Calculated properties

Calculations on an O atom (neighbours Ga at 1.84 Å (which has 3 O), In at 2.12 Å (5 O), In at 2.13 Å (6 O); 2.94 Å from the defect) at an O vacancy (charge 0; the missing O was bonded to 2 Ga and 1 Zn; nearest metals Zn at 1.3 Å, Ga at 1.6 Å, Ga at 1.7 Å, Ga at 3.5 Å and In at 3.8 Å) in amorphous InGaZnO4 with a low mass density of 4.75 g cm⁻³ with HSE06 ΔSCF on r2SCAN geometries (remark: not checked against measurements; a learned potential made the glass) yield an O 1s binding energy relative to the average for oxygen in the defect-free film of -0.11 eV.

With PBEsol ΔSCF on r2SCAN+rVV10 geometries, we obtain for an O atom (in C2H7OSi; bonded to H and Si; accepting an H bond from O, donating an H bond to O) of the adsorbed product of the step O-SiMe2(NMe2)* + H2O → O-SiMe2(OH)* + HNMe2 (earlier: SiMe2(NMe2)2 binds at O-H and loses NMe2 as HNMe2) on silanol-terminated SiO2 (α-cristobalite, (101) face) with 4.9 single ≡Si–OH sites per nm² (adsorbed at a surface density of 0.61 × 10¹⁴ per cm²) (remark: not checked against measurements; the product may have lower forms) an O 1s BE shift from O with 2 bonded H neighbors in H2O vapor of -1.86 eV.